In the lab, AgGaTe2 (I-42d) shows a band gap of 1.32 eV (chalcopyrite, 298 K, direct).
Task: estimate the HSE06 result for AgGaTe2 [I-42d].
Answer: theoretical VBM–CBM gap 1.24 eV

Q: What does optB86b-vdW give for tetragonal YOCl?
A: The theoretical VBM–CBM gap is 5.03 eV.

Task: estimate the r²SCAN+rVV10 result for cubic double perovskite Ba2AgIO6.
Answer: theoretical VBM–CBM gap 0.64 eV

Q: What does HSE06 give for Sc2CCl2 [R3m]?
A: The theoretical VBM–CBM gap is 1.57 eV.

Task: estimate the HSE06+D3 result for Zn2ZrON2 [R3m].
Answer: theoretical VBM–CBM gap 2.87 eV

Task: estimate the HSE06 result for Ca3GaN3 [P63/m].
Answer: theoretical VBM–CBM gap 1.86 eV

Task: estimate the r2SCAN result for Pb4PtTi3O12 [R3c].
Answer: theoretical VBM–CBM gap 2.07 eV

Q: What does HSE06 give for BaAsO2I [Cmcm]?
A: The theoretical VBM–CBM gap is 3.80 eV.

Task: estimate the HSE06 result for GeO [Pca21].
Answer: theoretical VBM–CBM gap 2.87 eV

Task: estimate the HSE06 result for BaDyCuTe3 [Cmcm] (remark: 4f levels left out).
Answer: theoretical VBM–CBM gap 1.11 eV

Q: What does r2SCAN give for Mg3GaP3 [P21/c]?
A: The theoretical VBM–CBM gap is 2.04 eV.

Task: estimate the r2SCAN result for TbNi4In [F-43m] (remark: 4f levels left out).
Answer: theoretical VBM–CBM gap 0.00 eV